{"formula": "Mn4RhS8", "sg": "C2/m", "xc": "r2SCAN", "mean net atomic charge of Mn from Bader analysis [e]": 1.31, "mean net atomic charge of Rh from Bader analysis [e]": 0.59, "mean net atomic charge of S from Bader analysis [e]": -0.73}
{"formula": "MnV2SbO8", "sg": "Cmmm", "xc": "r2SCAN+U", "mean net atomic charge of Mn from Bader analysis [e]": 1.90, "mean net atomic charge of V from Bader analysis [e]": 2.25, "mean net atomic charge of Sb from Bader analysis [e]": 3.12, "mean net atomic charge of O from Bader analysis [e]": -1.19}
{"formula": "La2MgNiO6", "sg": "C2/m", "xc": "r2SCAN+U", "mean net atomic charge of La from Bader analysis [e]": 2.15, "mean net atomic charge of Mg from Bader analysis [e]": 1.75, "mean net atomic charge of Ni from Bader analysis [e]": 1.56, "mean net atomic charge of O from Bader analysis [e]": -1.27}
{"formula": "Ti3C2P", "sg": "P63/mmc", "xc": "r2SCAN", "mean net atomic charge of Ti from Bader analysis [e]": 1.70, "mean net atomic charge of C from Bader analysis [e]": -1.90, "mean net atomic charge of P from Bader analysis [e]": -1.29}
{"formula": "YMn2Al2C", "sg": "P4/mmm", "xc": "r2SCAN", "mean net atomic charge of Y from Bader analysis [e]": 1.61, "mean net atomic charge of Mn from Bader analysis [e]": -0.15, "mean net atomic charge of C from Bader analysis [e]": -1.46}
{"formula": "LuAgW2O8", "sg": "C2/m", "xc": "r2SCAN", "mean net atomic charge of Ag from Bader analysis [e]": 0.75, "mean net atomic charge of Lu from Bader analysis [e]": 2.32, "mean net atomic charge of W from Bader analysis [e]": 3.07, "mean net atomic charge of O from Bader analysis [e]": -1.15}
{"formula": "Zr3SnB", "sg": "Cmcm", "xc": "r2SCAN", "mean net atomic charge of Zr from Bader analysis [e]": 1.30, "mean net atomic charge of Sn from Bader analysis [e]": -1.66, "mean net atomic charge of B from Bader analysis [e]": -2.23}
{"formula": "Ca19Ag8N7", "sg": "Fm-3m", "xc": "r2SCAN", "mean net atomic charge of Ca from Bader analysis [e]": 1.33, "mean net atomic charge of Ag from Bader analysis [e]": -1.37, "mean net atomic charge of N from Bader analysis [e]": -2.03}
{"formula": "ScZrRh", "sg": "Cmcm", "xc": "r2SCAN", "mean net atomic charge of Sc from Bader analysis [e]": 1.50, "mean net atomic charge of Zr from Bader analysis [e]": 0.45, "mean net atomic charge of Rh from Bader analysis [e]": -1.95}
{"formula": "LaYRhPt", "sg": "Amm2", "xc": "r2SCAN", "mean net atomic charge of La from Bader analysis [e]": 1.39, "mean net atomic charge of Y from Bader analysis [e]": 1.66, "mean net atomic charge of Rh from Bader analysis [e]": -1.42, "mean net atomic charge of Pt from Bader analysis [e]": -1.63}
{"formula": "ordered Mg0.75Cd0.25Cl2", "sg": "R-3m", "xc": "r2SCAN+rVV10", "mean net atomic charge of Mg from Bader analysis [e]": 1.74, "mean net atomic charge of Cd from Bader analysis [e]": 1.21, "mean net atomic charge of Cl from Bader analysis [e]": -0.80}
{"formula": "LaMg2Cu2", "sg": "C2/m", "xc": "r2SCAN", "mean net atomic charge of La from Bader analysis [e]": 1.29, "mean net atomic charge of Mg from Bader analysis [e]": 1.00, "mean net atomic charge of Cu from Bader analysis [e]": -1.65}
{"formula": "Sr2Al3Ge", "sg": "Pmm2", "xc": "r2SCAN", "mean net atomic charge of Sr from Bader analysis [e]": 1.36, "mean net atomic charge of Al from Bader analysis [e]": -0.15, "mean net atomic charge of Ge from Bader analysis [e]": -2.28}
{"formula": "Na4In3AlSe8", "sg": "R-3m", "xc": "r2SCAN", "mean net atomic charge of Na from Bader analysis [e]": 0.86, "mean net atomic charge of In from Bader analysis [e]": 1.28, "mean net atomic charge of Al from Bader analysis [e]": 2.19, "mean net atomic charge of Se from Bader analysis [e]": -1.18}
{"formula": "Tl2CdSnBr6", "sg": "R3", "xc": "r2SCAN+rVV10", "mean net atomic charge of Tl from Bader analysis [e]": 0.72, "mean net atomic charge of Cd from Bader analysis [e]": 1.08, "mean net atomic charge of Sn from Bader analysis [e]": 1.22, "mean net atomic charge of Br from Bader analysis [e]": -0.63}
{"formula": "C16H14K2N6O5", "sg": "C2", "xc": "r2SCAN+rVV10", "mean net atomic charge of K from Bader analysis [e]": 0.89, "mean net atomic charge of C from Bader analysis [e]": 0.36, "mean net atomic charge of O from Bader analysis [e]": -1.30, "mean net atomic charge of N from Bader analysis [e]": -0.53, "mean net atomic charge of H from Bader analysis [e]": 0.16}